First-principles data

[HSE] ordered Sr0.5Ca0.5Sb2 in Pm: calculated band gap = 0.0 eV
[r²SCAN+U] V2Cr4O9 in P-3c1: electrons per atom (filled shells, Cr 3d) = 4.1, band centre from the valence band top (filled shells, Cr 3d) = -2.94 eV, electrons per atom (filled shells, V 3d) = 3.1, band centre from the valence band top (filled shells, V 3d) = -2.21 eV, electrons per atom (filled shells, O 2p) = 5.0, band centre from the valence band top (filled shells, O 2p) = -4.40 eV
[r²SCAN] GaRh3Mg2 in Cmmm: width of hyperbolic range = 0.00 eV, mean interband ε2 from 800 to 2500 nm = 20
[r²SCAN] Cr2MnNa2Se6 in C2/m: effective density of valence states at 300 K = 8.2e+19 per cm³, distance to the next valence band of its spin = 0.00 eV, distance to the valence top of the other spin = 0.14 eV